Computed values

According to HSE06, intrinsic part, bands filled at 300 K, Hf3SnN (space group Cmcm) has a spin Hall conductivity in HSE06 of -843 ħ/e S/cm and a spin Hall conductivity in HSE06 with the spin along its own flow of 233 ħ/e S/cm.

According to HSE06, intrinsic part, bands filled at 300 K, B2 TiBe has a spin Hall conductivity in HSE06 of -107 ħ/e S/cm and a spin Hall conductivity in HSE06 with the spin along its own flow of 0 ħ/e S/cm.

At the HSE06, intrinsic part, bands filled at 300 K level, testibiopalladite (PdSbTe) shows a spin Hall conductivity in HSE06 of 450 ħ/e S/cm and a spin Hall conductivity in HSE06 with the spin along its own flow of 140 ħ/e S/cm.

According to HSE06, intrinsic part, bands filled at 300 K, PdGeTe4 (space group P2/m) has a spin Hall conductivity in HSE06 of 72 ħ/e S/cm and a spin Hall conductivity in HSE06 with the spin along its own flow of 149 ħ/e S/cm.

At the HSE06, intrinsic part, bands filled at 300 K level, ZnSnSbAs (space group Cc) shows a spin Hall conductivity in HSE06 of 0 ħ/e S/cm and a spin Hall conductivity in HSE06 with the spin along its own flow of 1 ħ/e S/cm.

According to HSE06, intrinsic part, bands filled at 300 K, Fe<sub>2</sub>Al<sub>9</sub> (space group P2<sub>1</sub>/c) (remark: without its moments) has a spin Hall conductivity in HSE06 of 43 ħ/e S/cm and a spin Hall conductivity in HSE06 with the spin along its own flow of 84 ħ/e S/cm.

At the HSE06, intrinsic part, bands filled at 300 K level, IrPtB (space group Fdd2) shows a spin Hall conductivity in HSE06 of 453 ħ/e S/cm and a spin Hall conductivity in HSE06 with the spin along its own flow of 433 ħ/e S/cm.

At the HSE06, intrinsic part, bands filled at 300 K level, Ta<sub>3</sub>AlC<sub>2</sub> MAX phase shows a spin Hall conductivity in HSE06 of -692 ħ/e S/cm and a spin Hall conductivity in HSE06 with the spin along its own flow of 310 ħ/e S/cm.

At the HSE06, intrinsic part, bands filled at 300 K level, Pt2B (space group P63/mmc) shows a spin Hall conductivity in HSE06 of 1001 ħ/e S/cm and a spin Hall conductivity in HSE06 with the spin along its own flow of 872 ħ/e S/cm.

At the HSE06, intrinsic part, bands filled at 300 K level, Ge<sub>2</sub>Po (space group Cmcm) shows a spin Hall conductivity in HSE06 of 166 ħ/e S/cm and a spin Hall conductivity in HSE06 with the spin along its own flow of 152 ħ/e S/cm.

According to HSE06, intrinsic part, bands filled at 300 K, ZnSbAs (space group R3m) has a spin Hall conductivity in HSE06 of 454 ħ/e S/cm and a spin Hall conductivity in HSE06 with the spin along its own flow of 200 ħ/e S/cm.

At the HSE06, intrinsic part, bands filled at 300 K level, Hf<sub>2</sub>TiN<sub>2</sub> (space group C2/m) shows a spin Hall conductivity in HSE06 of -283 ħ/e S/cm and a spin Hall conductivity in HSE06 with the spin along its own flow of 230 ħ/e S/cm.

According to HSE06, intrinsic part, bands filled at 300 K, CdZnPb2As4 (space group I-4) has a spin Hall conductivity in HSE06 of 13 ħ/e S/cm and a spin Hall conductivity in HSE06 with the spin along its own flow of 16 ħ/e S/cm.

At the HSE06, intrinsic part, bands filled at 300 K level, Bi<sub>2</sub>AsSe (space group R-3m) shows a spin Hall conductivity in HSE06 of 257 ħ/e S/cm and a spin Hall conductivity in HSE06 with the spin along its own flow of 46 ħ/e S/cm.

According to HSE06, intrinsic part, bands filled at 300 K, TaAl<sub>2</sub> (space group Pnma) has a spin Hall conductivity in HSE06 of -456 ħ/e S/cm and a spin Hall conductivity in HSE06 with the spin along its own flow of 220 ħ/e S/cm.

At the HSE06, intrinsic part, bands filled at 300 K level, Ta5Al3C (space group P63/mcm) shows a spin Hall conductivity in HSE06 of -1547 ħ/e S/cm and a spin Hall conductivity in HSE06 with the spin along its own flow of 460 ħ/e S/cm.

According to HSE06, intrinsic part, bands filled at 300 K, CsCl-type CaHg (space group Pm-3m) has a spin Hall conductivity in HSE06 of 30 ħ/e S/cm and a spin Hall conductivity in HSE06 with the spin along its own flow of 0 ħ/e S/cm.

At the HSE06, intrinsic part, bands filled at 300 K level, BiPt2Te3 (space group P-3m1) shows a spin Hall conductivity in HSE06 of 214 ħ/e S/cm and a spin Hall conductivity in HSE06 with the spin along its own flow of 61 ħ/e S/cm.

According to HSE06, intrinsic part, bands filled at 300 K, BiPd<sub>2</sub>Te<sub>3</sub> (space group P-3m1) has a spin Hall conductivity in HSE06 of -154 ħ/e S/cm and a spin Hall conductivity in HSE06 with the spin along its own flow of 81 ħ/e S/cm.

According to HSE06, intrinsic part, bands filled at 300 K, ZrSi2-type hafnium digermanide has a spin Hall conductivity in HSE06 of -659 ħ/e S/cm and a spin Hall conductivity in HSE06 with the spin along its own flow of 150 ħ/e S/cm.

According to HSE06, intrinsic part, bands filled at 300 K, KPdP (space group P21/c) has a spin Hall conductivity in HSE06 of -7 ħ/e S/cm and a spin Hall conductivity in HSE06 with the spin along its own flow of 48 ħ/e S/cm.

At the HSE06, intrinsic part, bands filled at 300 K level, Hf3AsN (space group Cmcm) shows a spin Hall conductivity in HSE06 of -646 ħ/e S/cm and a spin Hall conductivity in HSE06 with the spin along its own flow of 129 ħ/e S/cm.

According to HSE06, intrinsic part, bands filled at 300 K, Ba<sub>2</sub>As (space group I4/mmm) (remark: without its moments) has a spin Hall conductivity in HSE06 of 16 ħ/e S/cm.

At the HSE06, intrinsic part, bands filled at 300 K level, Ir<sub>2</sub>HfSi (space group Pnma) shows a spin Hall conductivity in HSE06 of 126 ħ/e S/cm and a spin Hall conductivity in HSE06 with the spin along its own flow of 128 ħ/e S/cm.

At the HSE06, intrinsic part, bands filled at 300 K level, BiTe<sub>2</sub> (space group C2/m) shows a spin Hall conductivity in HSE06 of -4 ħ/e S/cm and a spin Hall conductivity in HSE06 with the spin along its own flow of 45 ħ/e S/cm.

According to HSE06, intrinsic part, bands filled at 300 K, Mo5Cr11 (space group Pm) has a spin Hall conductivity in HSE06 of -173 ħ/e S/cm and a spin Hall conductivity in HSE06 with the spin along its own flow of 87 ħ/e S/cm.

At the HSE06, intrinsic part, bands filled at 300 K level, Y2PdSb2 (space group P-4m2) shows a spin Hall conductivity in HSE06 of 139 ħ/e S/cm and a spin Hall conductivity in HSE06 with the spin along its own flow of 19 ħ/e S/cm.

According to HSE06, intrinsic part, bands filled at 300 K, ScTeSe (space group Cmcm) has a spin Hall conductivity in HSE06 of 16 ħ/e S/cm and a spin Hall conductivity in HSE06 with the spin along its own flow of 20 ħ/e S/cm.

At the HSE06, intrinsic part, bands filled at 300 K level, RbPtAg (space group Pc) shows a spin Hall conductivity in HSE06 of 391 ħ/e S/cm and a spin Hall conductivity in HSE06 with the spin along its own flow of 680 ħ/e S/cm.

According to HSE06, intrinsic part, bands filled at 300 K, GaSnBi (space group I4mm) has a spin Hall conductivity in HSE06 of 1374 ħ/e S/cm and a spin Hall conductivity in HSE06 with the spin along its own flow of 307 ħ/e S/cm.

At the HSE06, intrinsic part, bands filled at 300 K level, LiRhTe<sub>2</sub> (space group P-3m1) shows a spin Hall conductivity in HSE06 of 16 ħ/e S/cm and a spin Hall conductivity in HSE06 with the spin along its own flow of 22 ħ/e S/cm.

According to HSE06, intrinsic part, bands filled at 300 K, NaPd2AuSi2 (space group Imma) has a spin Hall conductivity in HSE06 of 44 ħ/e S/cm and a spin Hall conductivity in HSE06 with the spin along its own flow of 71 ħ/e S/cm.